Computed values

α-cristobalite SiO2(101) slab bearing 4.9 single silanols (≡Si-OH) per square nanometer of surface, band of the Si-O stretch of OH bonded to Si (the higher in wavenumber of 2 such; one mode per cell) at the reacting site after the step Mg-O-H* + Hf(NMe2)4 → Mg-O-Hf(NMe2)3* + HNMe2 (earlier: MgCp2 binds at O-H and loses Cp as CpH, then H2O replaces the grafted group's Cp with OH, releasing CpH), computational cell 1.6 nm² in area / GGA-PBEsol (remark: not checked against measurements; the product may have lower forms; rough, from few k-points) / in-plane IR intensity per cell (x + y): 120 km/mol
β-Si3N4(0001) surface terminated with 6.0 NH2 and 6.0 NH per nm², band of the N-H stretch of weakly hydrogen-bonded NH bonded to two Si (the higher in wavenumber of 2 such; one mode per cell) at the reacting site before the step N-HfCl3* + NH3 → N-HfCl2(NH2)* + HCl (earlier: HfCl4 binds at N-H and loses Cl as HCl), computational cell 1.5 nm² in area / GGA-PBEsol (remark: not checked against measurements) / infrared intensity per cell for polarization perpendicular to the surface: 15 km/mol
amorphous InGaZnO4 surface model (OH coverage = 6.9 nm⁻²), band of the skeletal bend at C bonded to three C and N (mixed with the rock of CH3 bonded to C; the 2nd highest in wavenumber of 3 such; one mode per cell) at the reacting site before the step O-SiH2(NHtBu)* + H2O → O-SiH2(OH)* + tBuNH2 (earlier: SiH2(NHtBu)2 binds at O-H and loses NHtBu as tBuNH2), computational cell 1.2 nm² in area / rev-vdW-DF2 (remark: not checked against measurements; one small patch, and a learned potential made the glass) / infrared intensity per cell for polarization perpendicular to the surface: 0.0 km/mol
clean Mo(110), band of the rock of CH3 bonded to N (the 3rd highest in wavenumber of 4 such; one mode per cell) at the reacting site before the step NMe2* → MeN=CH2* + H* (earlier: NMe2 is adsorbed alone), computational cell 1.1 nm² in area / rev-vdW-DF2 (remark: not checked against measurements) / infrared intensity per cell for polarization perpendicular to the surface: 0.0 km/mol